perovskite PbTiO3, (001) film at -2% biaxial strain, space group P4mm, pseudocubic axes a ≤ b / PBEsol on r2SCAN+rVV10 geometries (remark: not checked against measurements) / mean Born effective charge of Pb along a: 3.74 e / mean Born effective charge of Pb along b: 3.74 e / mean Born effective charge of Pb along c: 3.47 e / mean Born effective charge of Ti along a: 6.16 e / mean Born effective charge of Ti along b: 6.16 e / mean Born effective charge of Ti along c: 5.31 e
Ruddlesden-Popper Sr3Ti2O7 with 4 Pb for Sr in 2 formula units, lowest arrangement found, stress-free, space group C2/m, the ideal Ruddlesden-Popper cell's axes a ≤ b / PBEsol on r2SCAN+rVV10 geometries (remark: not checked against measurements; functionals give different space groups) / mean Born effective charge of Pb along a: 3.74 e / mean Born effective charge of Pb along b: 2.94 e / mean Born effective charge of Pb along c: 3.36 e / mean Born effective charge of Sr along a: 2.61 e / mean Born effective charge of Sr along b: 2.61 e / mean Born effective charge of Sr along c: 2.96 e